Computed values

r²SCAN+rVV10, Reuss's bound at 300 K predicts that EuTe2 in P4/nmm has a KR (300 K, r2SCAN+rVV10) of 41.9 GPa.

r²SCAN+rVV10, Reuss's bound at 300 K predicts that KAgTe in No. 129 has a KR (300 K, r2SCAN+rVV10) of 24.5 GPa.

r²SCAN+rVV10, Reuss's bound at 300 K gives KLiTe in P4/nmm a KR (300 K, r2SCAN+rVV10) of 20 GPa.

r²SCAN+rVV10, Reuss's bound at 300 K predicts that PrSbTe in No. 129 has a KR (300 K, r2SCAN+rVV10) of 60.6 GPa.